Computed values

Crystal & Symmetry & Method & Largest longitudinal e [C/m²] & Largest longitudinal d [pC/N] & Largest shear d [pC/N] & Size of hydrostatic d [pC/N] & Largest longitudinal g [mV m/N] & Largest thickness coupling k2 [%] \\
\hline
BaCuTe$_{2}$O$_{7}$ & Ama2 & r²SCAN and HSE06 & 0.73 & 3.0 & 4.0 & 4.1 & 24.2 & 1.3 \\
Ba$_{2}$LaInSe$_{5}$ & Cmc2$_{1}$ & r²SCAN+rVV10 and r²SCAN & 0.22 & 6.2 & 13.5 & 2.4 & 50.8 & 0.7 \\
SrCaZnAsP & Cmc2$_{1}$ & r²SCAN & 1.10 & 24.8 & 33.7 & 7.5 & 130 & 10.5 \\
HfTiS6 & Pm & r²SCAN+rVV10 and r²SCAN & 0.11 & 2.0 & 2.2 & 1.5 & 36.1 & 0.4 \\
Cu$_{2}$C$_{5}$NH$_{4}$SCl & Pc & r²SCAN & 0.33 & 10.5 & 10.8 & 7.0 & 169 & 4.5 \\
InAl$_{2}$Sb$_{3}$ & Cc & r²SCAN+rVV10 and r²SCAN & 0.10 & 1.3 & 2.3 & 0.0 & 11.5 & 0.1 \\
TiFeIrAl & F$\bar{4}$3m & r²SCAN & 0.81 & 2.7 & 4.7 & 0.0 & 6.7 & 0.4 \\
SnV$_{3}$O$_{8}$ & Cm & r²SCAN+U and HSE06 & 1.22 & 14.6 & 38.2 & 4.2 & 50.8 & 2.7 \\
sulvanite Cu3NbTe4 & P-43m & r²SCAN+rVV10 and r²SCAN & 0.11 & 2.2 & 3.9 & 0.0 & 25.8 & 0.2 \\
Cu$_{2}$CdSiTeS$_{3}$ & Cm & r²SCAN & 0.36 & 5.3 & 7.9 & 1.3 & 57.5 & 1.1 \\
LiH$_{2}$AsO$_{4}$ (lithium dihydrogen arsenate) & Pna2$_{1}$ & r²SCAN & 0.47 & 9.1 & 13.1 & 5.9 & 181 & 6.9 \\
Zn$_{3}$MnSe$_{4}$ & I$\bar{4}$2m & r²SCAN and PBEsol+U & 0.03 & 0.5 & 0.9 & 0.0 & 5.5 & 0.0 \\
Ba2MnSe2F2 & P-4m2 & r²SCAN and HSE06 & 0.10 & 1.4 & 3.1 & 0.0 & 15.0 & 0.1 \\
half-Heusler GdNiSb & - & r²SCAN and HSE06 & 0.43 & 4.7 & 8.1 & 0.0 & 27.8 & 0.7 \\
clinohedrite (CaZnSiO$_{4}$·H$_{2}$O) & - & r²SCAN & 0.47 & 3.8 & 5.5 & 2.3 & 54.6 & 2.3 \\
Zn$_{4}$O$_{3}$S & I$\bar{4}$2m & r²SCAN & 0.74 & 6.1 & 10.7 & 0.0 & 65.3 & 3.0 \\